Compound & Space group & Case & Method & Remark & Defect formation energy [eV] \\
\hline
Ca1 Ga3 Ir1 & I4mm, no. 107 & neutral Ga vacancy (8-fold site), relative to the pure elements, supercell of 25 atoms & HSE & doubtful: it includes the strain energy of another functional's geometry & 1.35 \\
BiIn2SbTe6 & - & neutral Te vacancy (site 1 of 6) in a sheet, 20-atom cell, from the pure elements & PET-OMat-S (machine-learned potential) & - & 0.72 \\
AcPtI & - & neutral I-on-Pt antisite in a sheet, 24-atom cell, from the pure elements & r²SCAN & - & 1.05 \\
C1 La1 Sc1 & Pmmn, no. 59 & neutral Sc self-interstitial, relative to the pure elements, supercell of 36 atoms & MACE-MPA-0 (machine-learned potential) & - & 1.34 \\
CaZnO2 & Pnma & neutral Ca vacancy, 32-atom cell, from the pure elements & GGA-PBEsol & doubtful & 8.11 \\
Cu2 Mg1 Y2 & P4/mbm, no. 127 & neutral Y self-interstitial, relative to the pure elements, supercell of 30 atoms & GGA-PBEsol & doubtful & 1.98 \\
Pd1 Te2 & Pnma, no. 62 & neutral Te vacancy (site 2 of 2), 24-atom cell, Te-rich growth conditions & GGA-PBEsol & - & 1.37 \\
Al5 In1 P3 Sb3 & P3m1, no. 156 & neutral P vacancy (site 1 of 3), relative to the pure elements, supercell of 48 atoms & SCAN & doubtful: it includes the strain energy of another functional's geometry & 3.35 \\
Ca1 Li1 Sb1 & Pnma, no. 62 & neutral Li vacancy, relative to the pure elements, supercell of 24 atoms & PET-MAD-S 1.6 (machine-learned potential) & - & 1.48 \\
Bi1 Ca1 Cu1 & P31m, no. 157 & neutral Bi-on-Ca antisite defect, relative to the pure elements, supercell of 27 atoms & HSE & doubtful: it includes the strain energy of another functional's geometry & 3.33 \\
Al9 Cu2 Ir1 & P4/mmm, no. 123 & neutral Al vacancy (site 1 of 4), relative to the pure elements, supercell of 48 atoms & HSE & doubtful: it includes the strain energy of another functional's geometry & 0.37 \\
Au1 C1 Mn2 & P63/mmc, no. 194 & neutral N interstitial, relative to the pure elements, supercell of 32 atoms & PET-OMat-S (machine-learned potential) & - & 1.57 \\